Computed values

| Crystal | Symmetry | Case | Functional | Remark | Result | experimental value |
|---|---|---|---|---|---|---|
| BeHg2Zn2S5 | C2221 | - | PET-OMAD-S (machine-learned potential) | - | E_f -0.60 eV atom⁻¹ | - |
| Ba2PtCu | Amm2 | - | PET-OMAD-S (machine-learned potential) | - | VRH shear modulus G 17.26 GPa; isotropic Young's modulus in the Voigt–Reuss–Hill (VRH) scheme 44.20 GPa; relative energy E_rel (reference: R3m structure) 6.87 meV per atom; polycrystalline Poisson's ratio ν (Hill average) 0.280; polycrystalline P-wave velocity 2.720 km/s; polycrystalline transverse sound velocity 1.503 km/s | - |
| Sr2Ta2O7 | Cmc21 | +1% biaxial strain in the (001) plane | DFT-PBEsol | - | me* 0.71 m_0 | - |
| Lu3ScSb4 | Pm-3m | +3% uniaxial strain along [111] | r2SCAN+rVV10 | - | cell volume per atom 27.4 A^3/atom | - |
| Ca2Co3PdGe2P2 | C2 | - | PET-OMat-S (machine-learned potential) | - | K0 93 GPa | - |
| TaSn3S3Se5 | Pm | - | DFT (LDA) | - | mean density of states in a window of roughly ±0.4 eV centred on EF 0.219 states/eV per atom | - |
| Ta2O5 | Pnma | - | DFT-PBEsol | - | strong-absorption onset (α = 10 μm⁻¹) 3.746 eV; reflectance R at λ = 589 nm 14.98 %; k at 589 nm 0.000 | - |
| CAuClSe | Cmcm | - | HSE06+D3 | - | me* 0.80 m_0 | - |
| ordered GaSe0.5S0.5 | - | sheet | LDA+SOC | doubtful | electron affinity 4.05 eV | - |
| InHF2 | P6_3/mmc | - | DFT-HSE06 | - | K0 20 GPa | - |
| Ga4NAs2P | R3m | - | mBEEF | - | cell volume per atom 19.4 A^3/atom | - |
| Mn4SnC2As | P-6m2 | - | vdW-DF2 | not the ground state | mean density of states in a window of roughly ±0.2 eV centred on EF 0.693 states/eV per atom; near-EF spin polarization -30.58 %; maximum spin magnetic moment on a single atom 2.153 μB | - |
| LaMoN3 | P2_1/m | ε_biax = +2% in the (001) plane | DFT-HSE06 | - | theoretical electronic band gap 2.41 eV | - |
| C10H2CuF12O4 | P-1 | under 4 GPa | DD-r2SCANH | - | maximum spin magnetic moment on a single atom 0.797 μB | - |
| C11b Cr2Al | I4/mmm | +1.5% uniaxial strain along [001] | r2SCAN+rVV10 | - | mean density of states in a window of roughly ±0.2 eV centred on EF 0.766 states/eV per atom; average band velocity magnitude at EF 3.098 10⁵ m/s; strain energy 1.974 meV per atom; uniaxial normal stress (compression negative) 3.618 GPa | - |
| Sc3Hf2TaIr6 | Cmmm | - | DFT (LDA) | - | mean density of states in a window of roughly ±0.4 eV centred on EF 0.685 states/eV per atom | - |
| CaNbNO2 | I4/mcm | - | DFT-PBEsol | - | cell volume per atom 12.0 A^3/atom | - |
| CuInSn2O6 | R3 | - | TM | - | mean density of states in a window of roughly ±0.2 eV centred on EF 0.735 states/eV per atom | - |
| AgBGeSe4 | I-4 | - | DFT-r2SCAN | doubtful | me* 0.20 m_0 | - |
| KCaHgSb | P-43m | - | PET-OMat-S+D3(BJ) (machine-learned potential) | - | K0 27 GPa | - |
| MoMnIrGe | F-43m | - | DFT (LDA) | - | K0 265 GPa | - |
| neptunium monosulfide | Fm-3m | - | DFT-r2SCAN | - | mean density of states in a window of roughly ±0.2 eV centred on EF 1.827 states/eV per atom; average band velocity magnitude at EF 1.646 10⁵ m/s; near-EF spin polarization 71.45 %; maximum spin magnetic moment on a single atom 3.636 μB | ordered moment = 0.9 μB (NaCl type, for Np) |
| L12 PtCu3 | - | +1.5% [110] uniaxial strain | rVV10 | doubtful | average band velocity magnitude at EF 5.123 10⁵ m/s | - |
| Fr8HfZrTe8 | Amm2 | - | DFT-r2SCAN | - | E_f -1.23 eV atom⁻¹ | - |